Relaxed structures from a DFT study of La on Al's site in InAlP2 (P-4m2)

They can include metastable forms and reference structures, such as a clean host or a free molecule. Learned potentials proposed many of the starting structures, and made any amorphous part.

A periodic cell (Al11In12LaP24), relaxed in r2SCAN:
48
Lattice="-4.0164 -8.0328 -5.6938 4.0164 -8.0328 5.6938 -8.0328 4.0164 5.6938" pbc="T T T"
Al -6.144 -6.043 -2.89
La -2.007 -6.059 -2.845
P -2.056 -12.099 -1.598
P -5.996 -4.051 -1.596
P -6.017 -8.017 -1.542
P -1.995 -8.38 -1.293
P -1.995 -3.71 -1.328
In -0.059 -12.018 -0.077
In -7.987 -4.053 -0.058
In -8.023 -8.02 0.007
In -4.065 -8.076 0.084
In -4.065 -3.958 0.063
P -0.339 -14.066 1.328
P -7.679 -1.993 1.336
P 0.006 -6.016 1.522
P -4.055 -10.084 1.602
P 0 -10.1 1.574
P -8.017 -6.012 1.562
P -4.008 -6.011 1.554
P -3.933 -1.958 1.589
P 0.053 -1.951 1.591
Al -2.019 -10.053 2.842
Al -1.983 -6.004 2.821
Al -6.053 -10.058 2.874
Al 1.981 -9.987 2.856
Al -10.014 -6.095 2.866
Al -6.009 -6.016 2.852
Al -5.91 -1.98 2.855
Al -1.946 -1.993 2.868
P -6.03 -8.031 4.14
P -1.981 -8.013 4.078
P 1.955 -7.999 4.089
P -6.007 -4.002 4.137
P -1.996 -4.011 4.131
P -6.046 -12.056 4.164
P -6.023 0.016 4.157
In 3.942 -8.08 5.622
In -3.969 -7.978 5.625
In -0.014 -8.024 5.687
In -3.999 -4.012 5.689
In -0.005 -4.023 5.698
In -7.959 -4.067 5.763
In -7.975 0.063 5.766
P -4.061 -6.02 7.24
P -0.113 -6.026 7.242
P -4.016 -2.005 7.238
Al -2.075 -6.02 8.549
Al -6.031 -2.015 8.507

A periodic cell (Al11In12LaP24, charge +2), relaxed in r2SCAN with forces of up to 0.13 eV/Å left:
48
Lattice="-4.0164 -8.0328 -5.6938 4.0164 -8.0328 5.6938 -8.0328 4.0164 5.6938" pbc="T T T"
Al -6.071 -6.025 -2.904
La -1.858 -6.028 -2.234
P -6.05 -8.032 -1.595
P -6.061 -4.021 -1.596
P -2 -12.157 -1.532
P -2.011 -8.618 -1.226
P -2.03 -3.439 -1.237
In -4.152 -8.114 0.048
In -8.064 -4.026 -0.049
In -4.166 -3.94 0.045
P -7.918 -2.001 1.436
P -8.023 -6.04 1.494
P -4.014 -6.027 1.49
P -0.022 -6.028 1.46
P -0.043 -14.042 1.574
P -4.043 -10.122 1.574
P 0.03 -10.11 1.593
P -3.988 -1.925 1.563
P 0.041 -1.931 1.605
Al -6.073 -10.048 2.832
Al -2.01 -10.036 2.829
Al -9.988 -6.21 2.789
Al -6.038 -6.044 2.806
Al -2.006 -6.029 2.792
Al -6.007 -1.998 2.798
Al -1.985 -2.019 2.834
P -6.059 -12.044 4.119
P -6.026 -8.038 4.098
P -2.014 -8.023 4.083
P -6.021 -4.022 4.075
P -2 -4.032 4.08
P -6.056 0.015 4.09
P 2.011 -7.926 4.167
In -4.016 -8.011 5.638
In -0.031 -7.996 5.647
In -4.003 -4.008 5.621
In -4.043 -0.009 5.63
In -8.018 -11.998 5.702
In -7.996 -8.07 5.681
In -0.02 -4.048 5.653
In -7.904 -4.128 5.751
In -7.94 0.115 5.765
P -4.021 -6 7.185
P -0.053 -6.023 7.23
P -4.021 -2.01 7.17
Al -2.049 -5.998 8.513
Al -5.987 -5.841 8.477
Al -6.017 -2.011 8.455

A periodic cell (Al11In12LaP24, charge +1, atomic moments summing to 0.5 μB), relaxed in r2SCAN:
48
Lattice="-4.0164 -8.0328 -5.6938 4.0164 -8.0328 5.6938 -8.0328 4.0164 5.6938" pbc="T T T"
Al -6.084 -6.03 -2.904
La -1.882 -6.031 -2.406
P -2.013 -12.139 -1.556
P -6.038 -8.025 -1.582
P -6.038 -4.031 -1.601
P -2.013 -8.553 -1.238
P -2.027 -3.505 -1.249
In -8.043 -4.041 -0.064
In -4.13 -8.096 0.067
In -4.143 -3.945 0.059
P -7.834 -2.002 1.387
P -0.104 -14.058 1.51
P -8.027 -6.032 1.511
P -4.015 -6.019 1.514
P -0.009 -6.022 1.484
P -4.055 -10.103 1.584
P 0.021 -10.103 1.586
P -3.971 -1.938 1.573
P 0.048 -1.943 1.602
Al -6.071 -10.055 2.843
Al -2.017 -10.04 2.829
Al -9.996 -6.178 2.82
Al -6.033 -6.036 2.814
Al -1.998 -6.02 2.801
Al -5.972 -1.989 2.81
Al -1.971 -2.01 2.846
P -6.059 -12.056 4.125
P -6.034 -8.035 4.108
P -1.999 -8.019 4.079
P 1.999 -7.946 4.137
P -6.026 -4.015 4.09
P -1.999 -4.025 4.097
P -6.053 0.012 4.11
In -4.001 -8 5.622
In -4.007 -4.008 5.64
In -4.032 -0.004 5.649
In -8.029 -8.054 5.668
In -0.02 -8.007 5.66
In 4.004 -8.016 5.68
In -0.012 -4.035 5.669
In -7.929 -4.103 5.757
In -7.954 0.094 5.77
P -4.038 -6.008 7.197
P -0.065 -6.023 7.23
P -4.027 -2.009 7.192
Al -2.056 -6.012 8.514
Al -6.009 -5.875 8.506
Al -6.023 -2.011 8.483

A periodic cell (Al11In12LaP24, charge +1, atomic moments summing to 0.5 μB), relaxed in r2SCAN with forces of up to 0.15 eV/Å left:
48
Lattice="-4.0164 -8.0328 -5.6938 4.0164 -8.0328 5.6938 -8.0328 4.0164 5.6938" pbc="T T T"
Al -6.021 -6.074 -2.898
P -5.949 -4.062 -1.624
P -1.989 -12.19 -1.513
P -6.027 -8.042 -1.546
P -1.951 -3.944 -1.521
P -2.052 -8.622 -1.122
In -7.967 -4.064 -0.147
In -8.049 -7.999 -0.011
In -3.98 -4.022 -0.025
In -0.008 -0.029 -0.009
In -4.156 -8.074 0.138
P -7.502 -1.927 1.143
P -0.022 -14.111 1.537
P 0.038 -6.019 1.513
P -3.846 -2.013 1.508
P -4.042 -10.117 1.618
P 0.054 -10.13 1.604
P -8.042 -5.966 1.554
P -4.008 -6.005 1.557
P 0.076 -2.016 1.575
Al -1.991 -10.054 2.833
Al -6.026 -6 2.832
Al -1.962 -6.005 2.798
Al -5.812 -1.973 2.786
Al -6.048 -10.057 2.861
Al -10.014 -6.229 2.869
La -9.563 -2.444 2.907
Al -1.913 -2.023 2.86
P -1.933 -8.004 4.041
P -6.037 -12.066 4.131
P 2.029 -8.054 4.123
P -6.033 -8.019 4.105
P -6.054 -3.971 4.094
P -1.987 -4.027 4.127
P -6.007 0.009 4.095
In -3.96 -7.872 5.532
In -8 -8.09 5.708
In 0.021 -8.039 5.66
In -4.01 -3.966 5.657
In 0 -4.047 5.701
In -7.983 0.032 5.694
In -7.927 -4.103 5.822
P -0.003 -6.055 7.23
P -4.006 -5.983 7.202
P -4.013 -1.98 7.221
Al -2.003 -6.021 8.498
Al -6 -2.069 8.522
Al -5.968 -6.029 8.557

A periodic cell (Al23In24LaP48), relaxed in r2SCAN:
96
Lattice="0 8.0328 11.3876 8.0328 -12.0491 0 8.0328 12.0491 0" pbc="T T T"
In 8.029 -4.011 0.001
In 8.04 0.003 0.002
In 12.04 0 0.003
P 7.723 -10.039 1.343
P 4.329 2.021 1.339
P 8.024 -2.001 1.549
P 8.098 2.015 1.538
P 11.976 2.01 1.537
P 4.013 6.041 1.548
P 8.025 6.009 1.536
P 12.051 6.007 1.538
P 8.034 -6.017 1.552
P 4.008 -2.026 1.561
P 12.052 -2.001 1.553
P 8.038 10.024 1.563
Al 6.019 -6.023 2.842
Al 10.035 -1.949 2.839
Al 6.124 2.01 2.822
Al 13.951 2.005 2.816
Al 6.022 6.024 2.842
Al 10.036 5.955 2.824
Al 10.04 -5.887 2.854
Al 6.021 -2.012 2.853
La 2.007 1.989 2.883
Al 10.036 2.002 2.861
Al 10.038 9.893 2.872
Al 6.022 10.037 2.852
P 6.026 -4.021 4.148
P 10.037 -3.911 4.146
P 6.028 0.004 4.138
P 14.051 0.003 4.138
P 6.03 4.013 4.134
P 10.043 3.989 4.144
P 14.057 4.01 4.123
P 10.036 7.909 4.144
P 6.019 8.028 4.147
P 10.04 0.017 4.16
P 2.013 4.368 4.331
P 10.033 11.678 4.363
In 8.034 -4.009 5.697
In 8.028 -0.001 5.702
In 12.05 -0.004 5.704
In 8.037 4.007 5.685
In 12.052 4.008 5.681
In 4.065 4.088 5.742
In 16.022 4.089 5.731
In 4.009 8.042 5.696
In 8.032 8.014 5.693
In 12.044 8.015 5.69
In 4.067 -0.059 5.753
In 7.975 11.985 5.761
P 4.003 2.021 7.21
P 8.026 2.01 7.243
P 12.053 2.011 7.24
P 8.042 6.004 7.236
P 12.038 6.004 7.234
P 8.039 14.073 7.204
P 8.008 -5.984 7.289
P 8.033 -2.007 7.252
P 4.044 6.071 7.292
P 4.01 10.04 7.257
P 8.003 9.984 7.291
P 12.069 9.991 7.282
Al 10.035 -2.006 8.549
Al 6.003 2.022 8.513
Al 10.039 2.01 8.532
Al 6.056 6.012 8.546
Al 10.04 6.01 8.537
Al 14.023 6.018 8.543
Al 10.037 10.025 8.546
Al 6.041 14.079 8.511
Al 10.035 14.065 8.519
Al 6.035 -2.026 8.554
Al 2.008 6.033 8.552
Al 6.003 10.019 8.563
P 5.987 0.02 9.786
P 10.038 0.008 9.835
P 2.01 4.014 9.828
P 6.021 4.007 9.836
P 10.038 4.009 9.839
P 14.061 4.014 9.834
P 2.005 8.037 9.85
P 6.052 7.998 9.824
P 10.039 8.015 9.831
P 14.021 8.008 9.819
P 6.059 12.075 9.781
P 10.04 12.054 9.806
In 7.984 0.056 11.326
In 4.052 7.975 11.347
In 16.021 7.973 11.345
In 4.061 12.114 11.32
In 4.015 4.007 11.386
In 12.053 4.028 11.384
In 8.036 12.045 11.366
In 12.041 12.045 11.369
In 8.035 16.058 11.384

A periodic cell (Al23In24LaP48, charge +1, atomic moments summing to 0.6 μB), relaxed in r2SCAN:
96
Lattice="0 8.0328 11.3876 8.0328 -12.0491 0 8.0328 12.0491 0" pbc="T T T"
In 12.068 -0.01 -0.001
In 8.035 12.01 0.01
P 4.352 2.012 1.32
P 7.879 -10.04 1.461
P 8.044 -6.008 1.545
P 8.038 -2.013 1.547
P 12.064 -2.015 1.548
P 8.137 2 1.531
P 12.041 2 1.538
P 4.027 6.036 1.543
P 8.041 5.993 1.537
P 12.065 5.995 1.535
P 4.016 -2.046 1.558
P 8.053 9.999 1.563
Al 6.032 -6.03 2.837
Al 10.051 -5.867 2.83
Al 6.029 -2.026 2.842
Al 10.049 -1.956 2.83
Al 6.151 1.997 2.796
Al 10.084 1.99 2.847
Al 14.015 2 2.828
Al 10.052 5.933 2.822
Al 6.035 6.018 2.834
Al 6.035 10.026 2.845
Al 10.047 9.845 2.862
La 2.177 1.953 3.054
P 6.036 -4.029 4.144
P 6.032 -0.008 4.128
P 14.062 -0.014 4.143
P 6.032 3.999 4.12
P 10.059 3.97 4.147
P 14.063 4.009 4.135
P 6.035 8.019 4.143
P 10.055 -3.912 4.154
P 10.055 0.008 4.157
P 10.055 7.875 4.159
P 2.013 4.418 4.348
P 10.036 11.577 4.406
In 8.043 -4.011 5.689
In 8.036 -0.014 5.687
In 12.062 -0.014 5.701
In 8.043 3.989 5.668
In 12.061 4.001 5.69
In 4.079 4.093 5.74
In 16.024 4.088 5.733
In 4.031 8.039 5.691
In 8.041 7.996 5.689
In 12.063 7.994 5.695
In 4.088 -0.102 5.766
In 7.968 11.962 5.77
P 4.015 2.005 7.197
P 8.039 1.994 7.236
P 12.06 1.998 7.243
P 8.058 5.982 7.232
P 8.056 14.061 7.205
P 8.022 -5.981 7.297
P 8.053 -2.014 7.255
P 12.063 5.993 7.252
P 4.052 6.071 7.295
P 4.028 10.033 7.261
P 8.024 9.956 7.304
P 12.1 9.96 7.304
Al 6.021 2.001 8.507
Al 10.047 1.998 8.533
Al 6.071 6.002 8.536
Al 10.056 6 8.532
Al 6.05 14.065 8.504
Al 10.053 14.051 8.514
Al 6.069 -2.041 8.573
Al 10.056 -2.019 8.552
Al 2.017 6.026 8.556
Al 14.048 6.018 8.562
Al 6.02 10.006 8.565
Al 10.061 10.012 8.55
P 6.031 0.005 9.806
P 10.049 -0.002 9.837
P 2.018 4.001 9.823
P 6.027 3.993 9.821
P 10.049 4.003 9.834
P 14.076 4.001 9.83
P 6.076 7.982 9.824
P 10.066 8.001 9.837
P 10.064 12.041 9.808
P 6.079 12.063 9.78
P 2.02 8.027 9.858
P 14.071 8.007 9.856
In 4.072 7.956 11.339
In 4.075 12.112 11.311
In 8.025 0.023 11.363
In 4.024 3.992 11.374
In 8.032 4.02 11.367
In 12.064 4.019 11.369
In 8.062 8.022 11.382
In 8.057 12.034 11.358
In 12.07 12.033 11.361
In 8.045 16.042 11.378

A periodic cell (Al11In12LaP24, charge +1, net moment 1 μB), relaxed in HSE06:
48
Lattice="-4.0164 -8.0328 -5.6938 4.0164 -8.0328 5.6938 -8.0328 4.0164 5.6938" pbc="T T T"
Al -6.062 -6.044 -2.923
La -1.975 -6.192 -2.492
P -1.984 -12.162 -1.584
P -5.972 -8.039 -1.59
P -5.97 -4.059 -1.599
P -1.958 -3.671 -1.372
P -1.956 -8.668 -1.172
In -7.969 -4.038 -0.056
In -7.983 -8.046 -0.042
In -4.037 -3.97 0.031
In -4.094 -8.116 0.092
P -0.133 -14.076 1.424
P -7.811 -2.014 1.43
P -7.969 -6.038 1.51
P -3.961 -6.032 1.51
P 0.039 -6.037 1.482
P -4.001 -10.139 1.579
P 0.057 -10.138 1.561
P -3.917 -1.977 1.556
P 0.082 -1.972 1.557
Al -6.017 -10.077 2.849
Al -1.966 -10.066 2.833
Al -9.965 -6.216 2.78
Al -5.974 -6.051 2.821
Al -1.948 -6.047 2.804
Al -5.916 -2.003 2.81
Al -1.921 -2.031 2.835
P -5.996 -12.073 4.139
P -5.975 -8.054 4.112
P -1.957 -8.045 4.088
P 2.024 -7.999 4.102
P -5.96 -4.029 4.094
P -1.949 -4.044 4.095
P -5.979 -0.005 4.117
In -7.997 -8.058 5.621
In -3.952 -8.024 5.641
In -3.947 -4.028 5.646
In 0.03 -8.041 5.656
In 0.035 -4.066 5.663
In -7.922 0.045 5.721
In -7.852 -4.103 5.76
P -0.039 -6.053 7.215
P -3.987 -6.026 7.194
P -3.965 -2.023 7.188
Al -2.012 -6.032 8.52
Al -5.969 -5.937 8.493
Al -5.972 -2.048 8.469
In -4.009 -4.038 11.324

A periodic cell (Al11In12LaP24), relaxed in HSE06 with forces of up to 0.13 eV/Å left:
48
Lattice="-4.0164 -8.0328 -5.6938 4.0164 -8.0328 5.6938 -8.0328 4.0164 5.6938" pbc="T T T"
Al -6.142 -6.046 -2.895
La -2.011 -6.052 -2.84
P -2.059 -12.097 -1.594
P -5.984 -4.053 -1.599
P -6.011 -8.018 -1.54
P -1.997 -8.358 -1.305
P -1.998 -3.725 -1.337
In -0.06 -12.017 -0.079
In -7.978 -4.053 -0.062
In -8.021 -8.02 0.003
In -4.063 -8.076 0.085
In -4.063 -3.958 0.065
In 0.053 -3.951 0.075
P -0.32 -14.063 1.338
P -7.701 -1.998 1.351
P -4.012 -6.012 1.549
P 0.009 -6.02 1.513
P -4.057 -10.084 1.6
P 0.006 -10.107 1.574
P -8.018 -6.011 1.551
P -3.935 -1.959 1.589
P 0.057 -1.944 1.588
Al -2.017 -10.051 2.842
Al -1.984 -6.002 2.816
Al -6.055 -10.059 2.877
Al 1.986 -9.988 2.858
Al -10.012 -6.091 2.868
Al -6.014 -6.017 2.854
Al -5.914 -1.979 2.856
Al -1.945 -1.996 2.868
P -6.027 -8.032 4.148
P -1.978 -8.008 4.081
P 1.951 -7.998 4.093
P -6.016 -4.001 4.141
P -1.999 -4.014 4.138
P -6.041 -12.057 4.172
P -6.029 0.017 4.165
In 3.942 -8.076 5.621
In -3.965 -7.983 5.626
In -0.015 -8.027 5.688
In -4.004 -4.011 5.687
In -0.007 -4.022 5.7
In -7.963 -4.074 5.763
P -4.058 -6.021 7.23
P -0.116 -6.026 7.236
P -4.015 -2.004 7.23
Al -2.076 -6.021 8.55
Al -6.029 -2.013 8.507

A periodic cell (Al11In12LaP24, charge +2), relaxed in HSE06 with forces of up to 0.17 eV/Å left:
48
Lattice="-4.0164 -8.0328 -5.6938 4.0164 -8.0328 5.6938 -8.0328 4.0164 5.6938" pbc="T T T"
Al -6.066 -6.03 -2.926
La -1.874 -6.025 -2.237
P -6.046 -8.022 -1.59
P -6.051 -4.036 -1.606
P -2.002 -12.149 -1.53
P -2.012 -8.611 -1.238
P -2.036 -3.441 -1.249
In -4.143 -8.097 0.047
In -8.05 -4.013 -0.048
In -4.163 -3.951 0.043
P -8.024 -6.029 1.484
P -4.016 -6.023 1.499
P -0.011 -6.027 1.461
P -7.93 -2.002 1.458
P -0.016 -14.045 1.592
P -4.038 -10.115 1.567
P 0.015 -10.12 1.572
P -3.968 -1.931 1.558
P 0.034 -1.922 1.587
Al -6.066 -10.045 2.841
Al -2.013 -10.037 2.837
Al -9.994 -6.21 2.779
Al -6.043 -6.044 2.809
Al -1.999 -6.023 2.79
Al -5.997 -1.999 2.789
Al -1.977 -2.018 2.845
P -6.053 -12.044 4.132
P -6.024 -8.034 4.112
P -2.015 -8.014 4.085
P -6.023 -4.018 4.074
P -2.005 -4.033 4.095
P -6.051 0.008 4.095
P 2.004 -7.937 4.171
In -4.011 -8.024 5.642
In -4.014 -4.008 5.627
In -4.039 -0.012 5.639
In -8.024 -11.981 5.699
In -8.003 -8.091 5.68
In -0.035 -7.997 5.651
In -7.91 -4.114 5.742
In -0.018 -4.048 5.657
In -7.946 0.1 5.755
P -4.027 -6.01 7.178
P -0.068 -6.024 7.232
P -4.015 -2.013 7.176
Al -2.061 -6.001 8.519
Al -6 -5.841 8.463
Al -6.012 -2.014 8.465

A periodic cell (Al11In12LaP24, charge +1, net moment 1 μB), relaxed in DD-RSH-CAM with forces of up to 0.10 eV/Å left:
48
Lattice="-4.0164 -8.0328 -5.6938 4.0164 -8.0328 5.6938 -8.0328 4.0164 5.6938" pbc="T T T"
Al -6.063 -6.049 -2.927
La -1.965 -6.179 -2.488
P -1.983 -12.163 -1.59
P -5.976 -8.04 -1.597
P -5.969 -4.064 -1.609
P -1.962 -3.651 -1.363
P -1.958 -8.656 -1.185
In -7.97 -4.041 -0.057
In -7.983 -8.047 -0.042
In -4.047 -3.967 0.036
In -4.096 -8.118 0.088
P -0.121 -14.076 1.441
P -7.815 -2.015 1.436
P -7.968 -6.039 1.512
P -3.961 -6.033 1.513
P 0.04 -6.041 1.482
P -3.999 -10.141 1.584
P 0.055 -10.145 1.567
P -3.915 -1.974 1.568
P 0.086 -1.969 1.563
Al -6.016 -10.078 2.849
Al -1.967 -10.066 2.835
Al -9.962 -6.213 2.784
Al -5.975 -6.051 2.819
Al -1.947 -6.047 2.801
Al -5.918 -2.006 2.811
Al -1.916 -2.034 2.835
P -5.995 -12.076 4.133
P -5.975 -8.055 4.105
P -1.959 -8.043 4.081
P 2.024 -7.992 4.1
P -5.958 -4.03 4.087
P -1.951 -4.046 4.09
P -5.98 -0.008 4.111
In -7.996 -8.063 5.621
In -3.954 -8.026 5.64
In -3.948 -4.032 5.646
In 0.027 -8.043 5.656
In 0.035 -4.065 5.66
In -7.918 0.045 5.726
In -7.85 -4.11 5.756
P -0.043 -6.053 7.219
P -3.991 -6.031 7.2
P -3.962 -2.026 7.191
Al -2.015 -6.034 8.519
Al -5.973 -5.929 8.493
Al -5.971 -2.047 8.466
In -4.006 -4.035 11.328

A periodic cell (Al11In12LaP24), relaxed in DD-RSH-CAM with forces of up to 0.11 eV/Å left:
48
Lattice="-4.0164 -8.0328 -5.6938 4.0164 -8.0328 5.6938 -8.0328 4.0164 5.6938" pbc="T T T"
Al -6.145 -6.046 -2.895
La -2.01 -6.053 -2.839
P -2.059 -12.099 -1.6
P -5.983 -4.054 -1.607
P -6.011 -8.018 -1.546
P -1.997 -8.363 -1.306
P -1.998 -3.722 -1.339
In -0.06 -12.015 -0.081
In -7.977 -4.055 -0.063
In -8.021 -8.02 0.003
In -4.066 -8.076 0.087
In -4.066 -3.958 0.066
P -0.323 -14.063 1.34
P -7.697 -1.997 1.355
P 0.008 -6.021 1.517
P -4.058 -10.085 1.607
P 0.004 -10.108 1.581
P -8.017 -6.011 1.557
P -4.012 -6.011 1.555
P -3.932 -1.959 1.596
P 0.058 -1.943 1.595
Al -2.018 -10.051 2.842
Al -1.983 -6.001 2.816
Al -6.056 -10.059 2.878
Al 1.985 -9.987 2.858
Al -10.011 -6.093 2.868
Al -6.013 -6.017 2.854
Al -5.912 -1.978 2.858
Al -1.943 -1.996 2.869
P -6.027 -8.032 4.142
P -1.977 -8.007 4.074
P 1.95 -7.997 4.086
P -6.015 -4.001 4.135
P -1.998 -4.014 4.133
P -6.041 -12.057 4.167
P -6.028 0.017 4.16
In 3.941 -8.078 5.619
In -3.964 -7.981 5.624
In -0.016 -8.027 5.689
In -4.004 -4.011 5.686
In -0.006 -4.021 5.7
In -7.96 -4.075 5.764
In -7.978 0.066 5.77
P -4.06 -6.021 7.236
P -0.119 -6.026 7.241
P -4.015 -2.004 7.234
Al -6.03 -2.013 8.505
Al -2.078 -6.021 8.551

A periodic cell (Al11In12LaP24, charge +2), relaxed in DD-RSH-CAM with forces of up to 0.17 eV/Å left:
48
Lattice="-4.0164 -8.0328 -5.6938 4.0164 -8.0328 5.6938 -8.0328 4.0164 5.6938" pbc="T T T"
Al -6.066 -6.03 -2.928
La -1.873 -6.025 -2.229
P -6.048 -8.021 -1.598
P -6.052 -4.037 -1.614
P -2.001 -12.153 -1.536
P -2.014 -8.621 -1.237
P -2.038 -3.431 -1.249
In -8.05 -4.014 -0.051
In -4.147 -8.097 0.048
In -4.168 -3.951 0.044
P -8.025 -6.029 1.49
P -4.016 -6.023 1.506
P -0.012 -6.027 1.464
P -7.93 -2.002 1.463
P -0.012 -14.045 1.602
P -4.038 -10.118 1.574
P 0.015 -10.123 1.578
P -3.966 -1.929 1.564
P 0.035 -1.919 1.594
Al -6.067 -10.044 2.841
Al -2.012 -10.036 2.837
Al -9.994 -6.215 2.78
Al -6.043 -6.043 2.809
Al -1.999 -6.023 2.79
Al -5.996 -2 2.788
Al -1.976 -2.018 2.846
P -6.054 -12.043 4.125
P -6.024 -8.034 4.105
P -2.015 -8.014 4.078
P -6.023 -4.017 4.066
P -2.004 -4.034 4.089
P -6.051 0.007 4.087
P 2.005 -7.933 4.165
In -4.011 -8.022 5.641
In -0.035 -7.996 5.649
In -4.014 -4.008 5.626
In -4.04 -0.012 5.637
In -8.024 -11.98 5.699
In -8.002 -8.092 5.679
In -7.906 -4.115 5.743
In -0.017 -4.049 5.655
In -7.943 0.101 5.756
P -4.027 -6.01 7.184
P -0.069 -6.024 7.237
P -4.014 -2.013 7.181
Al -2.061 -6.002 8.519
Al -6 -5.836 8.464
Al -6.013 -2.014 8.462
